Simulation summary

Compound, Space group, System, Theory, Remark, Result
cubic BN, "F4̄3m, No. 216", "negative Frank partial dislocation, 1/3⟨111⟩ partial dislocation, line along ⟨110⟩, fault in the (111) plane, core configuration of lowest energy found, periodic dipoles with 12 Å between cores", r2SCAN meta-GGA, "not checked against measurements; the cell has little or no gap, so it may not be converged", most acute bond angle at the nitrogen core 98 degrees; θ_max at the N core 141 degrees
cubic BAs, "F4̄3m, No. 216", "interstitial-type Frank partial dislocation, 1/3⟨111⟩ partial dislocation, line along ⟨110⟩, fault in the (111) plane, core configuration of lowest energy found, periodic dipoles with 17 Å between cores", r2SCAN meta-GGA, "not checked against measurements; the cell has little or no gap, so it may not be converged", most acute bond angle at the boron core 52 degrees; θ_max at the B core 144 degrees
cubic aluminum antimonide AlSb, "F4̄3m, No. 216", "pure-edge Lomer dislocation with b = a/2⟨110⟩, Burgers vector 1/2⟨110⟩, line along ⟨110⟩, glide plane (001), core structure: 5/7 ring, dipole array with cores 22 Å apart", r2SCAN meta-GGA, not checked against measurements; the crystal between the cell's cores is strongly sheared, "most acute bond angle at the antimony core 92 degrees; θ_max at the Sb core 126 degrees; lowest Voronoi volume change per atom with respect to the bulk, Sb core -9.9 %; most positive relative deviation of an atom's Voronoi cell volume from its bulk value at the Sb core 17.9 %"
InAs, F-43m, "perfect screw dislocation, Burgers vector 1/2⟨110⟩, line along ⟨110⟩, lowest core structure found, dipole array with cores 21 Å apart", r2SCAN meta-GGA, not checked against measurements, "min. core bond angle 88 degrees; widest bond angle at the dislocation core 129 degrees; minimum relative change in atomic Voronoi volume at the dislocation core, relative to bulk -4.5 %; maximum change in atomic Voronoi volume relative to bulk at the dislocation core 8.7 %"
cubic gallium arsenide GaAs, "F4̄3m, No. 216", "Shockley partial with its Burgers vector at 30° to the dislocation line, Burgers vector 1/6⟨112⟩, line along ⟨110⟩, glide plane (111), core structure: glide set, with its core atoms paired along the line, dipole array with cores 19 Å apart", r2SCAN meta-GGA, not checked against measurements, "most acute bond angle at the gallium core 88 degrees; θ_max at the Ga core 129 degrees; lowest Voronoi volume change per atom with respect to the bulk, Ga core -4.7 %; most positive relative deviation of an atom's Voronoi cell volume from its bulk value at the Ga core 9.1 %"
cubic SiC, "F4̄3m, No. 216", "pure-edge Lomer dislocation with b = a/2⟨110⟩, Burgers vector 1/2⟨110⟩, line along ⟨110⟩, glide plane (001), core structure: 5/7 ring, dipole array with cores 15 Å apart", r2SCAN meta-GGA, not checked against measurements; the crystal between the cell's cores is strongly sheared, "most acute bond angle at the carbon core 92 degrees; θ_max at the C core 129 degrees; lowest Voronoi volume change per atom with respect to the bulk, C core -13.3 %; most positive relative deviation of an atom's Voronoi cell volume from its bulk value at the C core 19.8 %"